β-Si₃N₄(0001) with 6.0 × 10¹⁴ cm⁻² OH and 6.0 × 10¹⁴ cm⁻² NH, reaction Ru(tmm)(CO)3 → Ru(tmm)(CO)2* + CO (Ru(tmm)(CO)3 = tricarbonyl(trimethylenemethane)ruthenium) at a full inhibitor layer of (dimethylamino)trimethylsilane (bound by SiMe3(NMe2) + H* → SiC3H9* + C2H7N; 2.0 per nm²), less one molecule per cell,, 1.50 nm² of surface per supercell by r2SCAN+rVV10 (remark: not checked against measurements; an unconfirmed saddle; the slab has a lower form) -> ΔETS (vs. separated reactants) 1.01 eV, transition-state energy relative to the adsorbed state 1.71 eV, change in transition-state energy on inhibition, inhibited minus uninhibited, most favourable site on each surface -0.13 eV
bare Cu(100) slab, HfCl4 adsorbed on a full inhibitor layer of (dimethylamino)trimethylsilane (bound by SiMe3(NMe2) → SiC5H14N* + ½ H2; 2.0 per nm²), less one molecule per cell,, 1.01 nm² of surface per supercell by transition-state theory on rev-vdW-DF2//r2SCAN+rVV10 (remark: not checked against measurements; with estimated vibrations) -> activation energy of non-dissociative desorption at 250 °C (Arrhenius) 1.26 eV, log10(k_des/s⁻¹) for molecular desorption at 150 °C 1.7, log10(k_des/s⁻¹) for molecular desorption at 250 °C 4.5, log10(k_des/s⁻¹) for molecular desorption at 350 °C 6.5